At the DFT-r2SCAN level, SrCuSn2 (space group Cmcm, orthorhombic) shows a share of sunlight that a flat surface absorbs of 45 %, a plasmonic quality −ε1/ε2 at 800 nm of 0.05, a reflectance at 800 nm of 54 %, a transmittance of daylight through a film 10 nm thick of 29 %, a contrast of the reflectance between polarisations at 800 nm of 22 points and a ratio of the second-greatest to the greatest of the three principal plasma energies of 0.98. At the DFT-r2SCAN level, KReO4 (space group F-43m, cubic) shows a formation energy of -1.96 eV/atom. Experimentally, KReO4 (I41/a) has a formation enthalpy of -264.02 kcal/mol, or -1.9082 eV/atom (298 K). According to r²SCAN+rVV10, Li2PtN (space group P6/mmm, hexagonal) has a ratio of the second-greatest to the greatest of the three principal plasma energies of 0.23. At the r²SCAN+rVV10 level, Sr3Sc2O5I2 (space group I213) shows an electron effective mass of 0.40 m_e. According to Boltzmann equation in PET-MAD (on a structure that the potential relaxed and DFT didn't), HgZrP2O8 (space group I-4m2, tetragonal) (temperature: 300) has a free path beyond which half of the heat is carried at 300 K by the Boltzmann equation in a learned potential of 20.7 nm. According to DFT-r2SCAN, LiBH4 (space group Cc, monoclinic) has a static dielectric constant of 8.4. At the DFT-HSE06 level, Na3TaS4 (space group P-421c, tetragonal) shows a computed least direct gap of 3.15 eV. According to DFT-HSE06, BeS (space group P42/mnm, tetragonal) has a formation energy of -1.14 eV/atom. Experimentally, BeS (sphalerite, F-43m) has a formation enthalpy of -1.22 eV/atom (powder).